Calculated properties

CoNi2Cu3Sn6 (space group R-3, rhombohedral) / DFT-PBEsol / formation energy -0.15 eV per atom
CaPtGeSi2 (space group I4mm) / DFT-r2SCAN / formation energy -0.64 eV per atom
NiAs-type ScTe (space group P63/mmc) / SCAN / volume 25.6 Å³ per atom
Ga3Al3P2Sb4 (space group P3m1), +0.75% uniaxial strain along [11-20] / PET-OMat-S (machine-learned potential) / energy relative to the unstrained cell 0.311 meV/atom / uniaxial stress, positive in tension 0.536 GPa
AlIn3PAs3 (space group Cm) / AM05 (remark: doubtful: it includes the strain energy of another functional's geometry) / energy of mixing from In4PAs3 and Al4PAs3 in the C2/m structure 14.61 meV/atom
InPS2Se2 (space group P1, triclinic) / DFT-PBEsol / formation energy -0.31 eV per atom
AlB2N3 (space group Cmc21), +3% biaxial strain in the (001) plane / DFT-PBEsol / volume 7.5 Å³ per atom
CmPd2 (space group Fd-3m, cubic) / DFT-r2SCAN (remark: not the ground state) / density of states within about 0.2 eV of the Fermi level 0.376 states/eV per atom / spin polarisation near the Fermi level 21.71 % / shear modulus (Hill average) 41.89 GPa / Young's modulus (Hill average) 113.3 GPa / elastic constant C11 163.6 GPa / elastic constant C12 109.9 GPa
CsKNaP (space group P-3m1) / DFT-HSE06 / volume 36.9 Å³ per atom
LuCaPO (space group R-3m, rhombohedral) / HSE12 / calculated smallest direct gap 3.050 eV
MgCd4Te5 (space group I-4m2, tetragonal) / PET-OMAD-S (machine-learned potential) / volume 34.1 Å³ per atom
W2MnS4Se2 (space group P3m1, trigonal) / PBEsol+SOC (remark: not the ground state) / net magnetic moment 0.16 μB per atom
Y2TiIn2 (space group Immm, orthorhombic) / DFT-HSE06 / density of states within about 0.2 eV of the Fermi level 0.282 states/eV per atom / spin polarisation near the Fermi level 12.87 % / largest spin moment on one atom 1.481 μB
Ca2ZnPtN (space group P4/mmm, tetragonal) / DFT-PBEsol / density of states within about 0.2 eV of the Fermi level 0.431 states/eV per atom / shear modulus (Hill average) 42.93 GPa / Young's modulus (Hill average) 109.6 GPa / elastic constant C11 144.0 GPa / elastic constant C12 32.62 GPa / elastic constant C13 53.93 GPa
NiAs-type SnCu, (0001)-plane biaxial strain: +1% / DFT-r2SCAN (remark: without LO-TO splitting) / highest zone-center phonon frequency 233 cm⁻¹
ZrTiS2Se2 (space group P3m1, trigonal) / r2SCAN-L / mean electron effective mass 1.12 electron masses
Ba2Zn2SiPb (space group P-6m2, hexagonal) / MACE-MPA-0 (machine-learned potential) / shear modulus (Hill average) 18.12 GPa / Young's modulus (Hill average) 46.57 GPa / elastic constant C11 67.25 GPa / elastic constant C12 31.93 GPa / elastic constant C13 22.70 GPa / elastic constant C33 45.32 GPa
WZrS2Se2 (space group P3m1, trigonal), (0001)-plane biaxial strain: +1.6% / optB88-vdW / density of states within about 0.2 eV of the Fermi level 0.341 states/eV per atom / energy relative to the unstrained cell 7.020 meV/atom / mean in-plane stress, positive in tension 3.077 GPa
BeCdHgTe3 (space group P3m1) / DFT-PBEsol / hole mass (harmonic mean over directions) 0.127 m_e / shear modulus (Hill average) 17.18 GPa / Young's modulus (Hill average) 45.74 GPa / elastic constant C11 66.19 GPa / elastic constant C12 31.51 GPa
ScGaO3 (space group Pcca, orthorhombic) / DFT-PBEsol / formation energy -2.70 eV per atom
In2Ga2AsSb3 (space group Pmm2, orthorhombic), (100)-plane biaxial strain: -1% / DFT-r2SCAN / lowest optical phonon at the zone centre (negative if imaginary) 40.51 cm⁻¹
MgSnO3 (magnesium metastannate) (space group P2_1/m, monoclinic) / rVV10 / formation energy -2.07 eV per atom
Na2Ga2TeSe3 (space group C2) / DFT-PBEsol / formation energy -0.75 eV per atom
Zr2HfC3 (space group Immm) / DFT-r2SCAN / density 8.532 g/cm³ / mean distance to the nearest neighbour 2.337 Å / lattice constant a 3.315 Å / lattice constant b 4.688 Å / lattice constant c 9.945 Å / mean distance from the Hf site to its 6 nearest neighbours 2.335 Å